Simulation summary

| Compound | Space group | Theory | Remark | Energy of mixing from Bi2O3 and Bi2S3 in the P31c structure [meV/atom] |
|---|---|---|---|---|
| Bi₈O₃S₉ | P1, No. 1 | DFT (PBEsol) | doubtful: the cell and its end members may not have kept one structure | 18.44 |